First-principles data

formula, space group, case, functional, remark, calculated E_g [eV], observed
As2 Ba2 Zn1, Ibam, -, rSCAN, -, 0.87, -
C2 In1 Mg1 P2, Pmm2, -, DFT-LDA, -, 0.00, -
HfSnO4, Cmmm, -, GW (G₀W₀@PBEsol), -, 3.73, -
Al1 B1 P2, P3m1, -, HSE06 hybrid DFT, -, 1.26, -
Co1 Fe2 Ni1, I4/mmm, -, DFT (PBEsol), -, 0.00, -
In1 N4 Sc1 Y2, R3m, (0001) in-plane biaxial strain of -4.5%, HSEsol, -, 1.29, -
Cu1 Na1 Nb1 O6 Ta1, R3, -, DFT-LDA, -, 0.87, -
Ag2 La2 O10 Si3, I4/mmm, -, PBE0, -, 3.28, -
Ge1 O6 Si2, C2, -, HSE06 hybrid DFT, -, 6.50, -
Al1 Cu3 In2 O6, C2/m, under 6 GPa, AM05, -, 0.76, -
F1 H3 Hg1 Mg1, Amm2, -, HSEsol, -, 0.97, -
Ag3 Au2 Bi2 In5, Cm, fixed Au₂Ag₃In₅Sn₂ cell, r2SCAN meta-GGA, -, 0.00, -
gamma-indium(II) selenide, -, -, HSE06@PBE, -, 1.00, "band gap 1.25 eV (γ, single crystal, 298 K, PL peak energy, exfoliated multilayer flake about 20 nm thick, photoluminescence)"
Ba2 In1 O6 V1, P4/mmm, fixed Ba₂InNbO₆ cell, r2SCAN+rVV10, -, 0.00, -
O8 Si3 Sn1, R3m, fixed GeSi₃O₈ cell, HSE06@PBE, -, 5.78, -
Cd6 S5 Se1, P3m1, -, HSE06 hybrid DFT, -, 1.77, -
Al2 Ta1 Ti1, Pmmm, under 3 GPa, r2SCAN+rVV10, -, 0.00, -
InGaAl2N4, P-42m, at 2.5 GPa, HSE06 hybrid DFT, -, 3.06, -
Ge1 Ni2 Zn1, Fm-3m, under 6 GPa, DFT (PBE), -, 0.00, -
AlB3N2As2, Pmm2, -, r2SCAN meta-GGA, -, 0.46, -
Nb1 Sn1 Te4, P-6m2, under 4 GPa, rev-vdW-DF2, -, 0.00, -
Au1 C4 Co1, R-3m, -, DFT-LDA, -, 0.00, -
hexagonal lanthanum oxysulphide, -, -, HSE06@PBE, -, 4.43, -
Al3 Ga1 In2 N6, P3m1, -, GW (G₀W₀@PBE), -, 1.91, -
cadmium diiodide, R3m, -, r2SCAN+D4, -, 2.66, CdI2 (phase not stated): band gap 3.1 eV (bulk)
As2 Ga1 In1, Pm, -, DFT (PBEsol), -, 0.00, "Ga0.5In0.5As (alloy, F-43m): band gap 0.72 eV (polycrystal, 300 K, direct, n = 5e16 to 2.5e18 cm-3, photoconductivity)"
WMo3S8, P-6m2, -0.75% uniaxial strain along [11-20], PBE+D3(BJ), "doubtful: the k-points may have missed a band edge, or a crossing of bands", 0.76, -
Co1 Mo1 Zn2, P4/mmm, applied [001]–[110] shear of +4.5%, DFT (PBE), -, 0.00, -
Mo1 O6 W1, Cmm2, -, HSE06@PBE, -, 2.76, -
Al10 Cr1 W1, P312, -, DFT (PBE), -, 0.00, -
Cr2SeTe, P-3m1, -, DFT (PBE), -, 0.00, -
Al1 Bi2 In1, P-4m2, (001) in-plane biaxial strain of +1.6%, revPBE, -, 0.00, -